Simulation summary

compound	space group	case	functional	result
K2TiSnO6	P4mm	Zr substituting for Ti, 1 in 4	DFT-LDA	average DOS within approximately ±0.4 eV of the Fermi level 0.971 states/eV per atom; total spin magnetic moment of the cell 0.000 μB; highest spin moment of any atom 0.000 μB
PtNb2S4Se2	C2/m	sheet, 1 layer	DFT (PBEsol)	computed energy gap 0.00 eV
cubic Br6 K2 V1	Fm-3m, #225	-	r2SCAN meta-GGA	magnetization M 0.11 μB/atom
tetragonal Sr1 Te2(100) surface	I4/mcm, #140	3.5 Å film	PET-MAD-S 1.6 (machine-learned potential)	γ_surf 0.51 J/m²